Simulation summary

HSE06 (relaxed in HSE06) run on interstitial H in amorphous InGaZnO4 (cooled at 3 K/ps) (remark: a learned potential made the glass; not checked against measurements) finished: standard deviation over sites of the lowest single-hop barrier (charge +1, the proton moves to another O) = 0.22 eV
HSE06 (relaxed in HSE06) run on O vacancy in amorphous In–Ga–O with a cation ratio In:Ga of 1:5 (remark: a learned potential made the glass; not checked against measurements) finished: standard deviation over sites of the lowest single-hop barrier (charge +2, the vacancy moves) = 0.43 eV
DD-PBE0 run on hydrogen interstitial defect in a-In-Ga-O, In/Ga = 1/1 (remark: a learned potential made the glass; not checked against measurements; in r2SCAN it would probably ionise first at some sites) finished: standard deviation over sites of the lowest single-hop barrier (charge -1, H moves among the metals) = 0.28 eV
HSE06 hybrid DFT run on interstitial hydrogen in amorphous indium gallium zinc oxide (In:Ga:Zn = 2:1:3) (remark: a learned potential made the glass; not checked against measurements; only 10 of 28 sites gave a value; in r2SCAN it would probably ionise first at some sites; a larger cell would probably lower r2SCAN's barrier at most sites) finished: standard deviation over sites of the lowest single-hop barrier (charge -1, from H on metal to a hydroxyl) = 0.32 eV
DD-PBE0 run on O vacancy in amorphous Ga–Zn–O with a cation ratio Ga:Zn of 5:1 (remark: a learned potential made the glass; not checked against measurements; in r2SCAN it would probably ionise first at most sites; a larger cell would probably lower r2SCAN's barrier at most sites) finished: standard deviation over sites of the lowest single-hop barrier (charge 0, the vacancy moves) = 0.55 eV
HSE06 (relaxed in HSE06) run on an O vacancy in amorphous In-Zn oxide (In:Zn = 1:1) (remark: a learned potential made the glass; not checked against measurements) finished: standard deviation over sites of the lowest single-hop barrier (charge +2, the vacancy moves) = 0.39 eV
HSE06 hybrid DFT run on interstitial hydrogen in amorphous indium gallium zinc oxide (In:Ga:Zn = 5:1:6) (remark: a learned potential made the glass; not checked against measurements; only 8 of 28 sites gave a value; in r2SCAN it would probably ionise first at some sites; a larger cell would probably lower r2SCAN's barrier at most sites) finished: standard deviation over sites of the lowest single-hop barrier (charge -1, from H on metal to a hydroxyl) = 0.22 eV
HISS run on oxygen vacancy in amorphous indium–gallium–zinc oxide (In:Ga:Zn atomic ratio 1:1:2) (remark: a learned potential made the glass; not checked against measurements; in r2SCAN it would probably ionise first at most sites; a larger cell would probably lower r2SCAN's barrier at most sites) finished: standard deviation over sites of the lowest single-hop barrier (charge 0, the vacancy moves) = 0.80 eV
HISS run on an O vacancy holding one H in amorphous In-Ga-Zn oxide (In:Ga:Zn = 1:4:1) (remark: a learned potential made the glass; not checked against measurements) finished: standard deviation over sites of the lowest single-hop barrier (charge +1, from H on metal to a hydroxyl) = 0.19 eV, standard deviation over sites of the lowest single-hop barrier (charge +1, H moves among the metals) = 0.83 eV
HISS run on interstitial H in amorphous In-Ga-Zn oxide (In:Ga:Zn = 4:1:1) (remark: a learned potential made the glass; not checked against measurements) finished: standard deviation over sites of the lowest single-hop barrier (charge +1, the proton moves to another O) = 0.26 eV
DD-PBE0 run on interstitial H in amorphous In-Ga-Zn oxide (In:Ga:Zn = 1:3:2) (remark: a learned potential made the glass; not checked against measurements; in r2SCAN it would probably ionise first at some sites) finished: standard deviation over sites of the lowest single-hop barrier (charge -1, H moves among the metals) = 0.35 eV
HSE06 (relaxed in HSE06) run on hydrogen interstitial defect in a-Ga-Zn-O, Ga/Zn = 2/1 (remark: a learned potential made the glass; not checked against measurements; in r2SCAN it would probably ionise first at some sites) finished: standard deviation over sites of the lowest single-hop barrier (charge -1, H moves among the metals) = 0.29 eV
HSE06 hybrid DFT run on hydrogen interstitial defect in a-In-Zn-O, In/Zn = 5/1 (remark: a learned potential made the glass; not checked against measurements; in r2SCAN it would probably ionise first at some sites; a larger cell would probably lower r2SCAN's barrier at some sites) finished: standard deviation over sites of the lowest single-hop barrier (charge -1, H moves among the metals) = 0.38 eV
DD-PBE0 run on O vacancy in amorphous Ga–Zn–O with a cation ratio Ga:Zn of 1:2 (remark: a learned potential made the glass; not checked against measurements; in r2SCAN it would probably ionise first at most sites; a larger cell would probably lower r2SCAN's barrier at some sites) finished: standard deviation over sites of the lowest single-hop barrier (charge 0, the vacancy moves) = 0.63 eV